crystal & symmetry & system & theory & remark & result \\
\hline
rhombohedral CaB₂GeO₆ & R3̄ & - & MACE-MPA-0 (machine-learned potential) & - & incompressibility 124 GPa \\
tetragonal AlRhPt₂ & P4/mmm & - & PBEsol & without LO-TO splitting & maximum zone-center phonon frequency (no LO-TO splitting) 244 cm-1 \\
monoclinic ordered GaP₀.₆As₀.₄ & Cm & - & PBEsol & - & CBM effective mass 0.08 m_0 \\
rhombohedral La₅C & R3̄m & - & r2SCAN & - & incompressibility 29 GPa \\
rhombohedral Al₂GaLuSe₆ & R3m & - & r2SCAN & - & calculated lowest direct band-gap energy E_dir 0.934 eV \\
Mg2AgGaTe4 & I-42m & +3% uniaxial strain along [001] & PBEsol & without LO-TO splitting & maximum zone-center phonon frequency (no LO-TO splitting) 262 cm-1 \\
tetragonal BeCN₂ & I4̄m2 & +1% [001] uniaxial strain & HSE06 & - & calculated Eg 4.98 eV \\
hexagonal AlCuNiTi & P6₃mc & - & HSE06 & - & enthalpy of formation -0.41 eV/atom \\
CoSi2Al6 & P-62m & - & HSE06 & - & N(E) within ~0.2 eV of EF 0.157 states/eV per atom \\
monoclinic Pb₂Na₂S₃ & C2/m & - & MGGAC & - & calculated lowest direct band-gap energy E_dir 1.890 eV \\
monoclinic AlCdSiN₃ & P2₁ & (100)-plane biaxial strain: +1.5% & PBEsol & - & calculated Eg 2.02 eV \\
cubic AlCuPdRh & F4̄3m & (111)-plane biaxial strain: +3% & HSE06 & - & atomic volume 13.8 Å3/atom \\
trigonal Sn₂Cd₂CaSr & P3m1 & - & BEEF-vdW & - & calculated Eg 0.00 eV \\
hexagonal NiZnTa & P6₃/mmc & - & PET-OMat-S (machine-learned potential) & - & shear modulus (VRH average) 59.26 GPa; E_Hill 159.8 GPa; elastic stiffness coefficient c11 260.1 GPa; elastic stiffness coefficient c12 168.1 GPa; elastic stiffness coefficient c13 101.5 GPa; elastic stiffness coefficient c33 319.0 GPa \\
Y2ScNa3O6 & C2/m & - & r2SCAN & - & static dielectric constant κ 14.7 \\
tetragonal ordered Ca₅Mg₀.₅Cd₀.₅ & I4/mmm & - & PBEsol & without LO-TO splitting & maximum zone-center phonon frequency (no LO-TO splitting) 206 cm-1 \\